Computed values

CoMn₃Si₄ (space group R3, #146) / r²SCAN / largest atomic magnetic moment 2.10 Bohr magnetons / spontaneous magnetization 0.79 T / modulus of the electron spin polarization P(E_F) 58 % / energy advantage of parallel spin alignment over the best alternative arrangement 34 meV per magnetic atom